KCuPdF6 in Pmmm was studied in r2SCAN meta-GGA, where its largest atomic moment equals 0.88 μB, its magnetisation equals 0.00 T and its size of the spin polarisation at Fermi level equals 94 %.
Mn3MoO6 in R3 was studied in r²SCAN+U, where its lesser of the donor's d share of the valence edge and the acceptor's d share of the conduction edge equals 50 %.
Within HSE06 hybrid DFT, CuCsO in #139 is found to have a calculated least direct gap of 2.46 eV.
WCu2O4 in #88 was studied in r²SCAN+U, where its energy of formation equals -1.31 eV per atom.
Within r2SCAN meta-GGA, BaAs2O6 in Fd-3m is found to have a net moment of 0.00 μB per atom.
Within HSE06 hybrid DFT, SnAgBr3 in #161 is found to have a calculated least direct gap of 3.23 eV.
Within GGA-PBE, Al2NbTi3 in #164 is found to have a volume of 16.7 Å³ per atom.
Within HSE06+D3, CuKF4 in #36 is found to have a net moment of 0.00 μB per atom.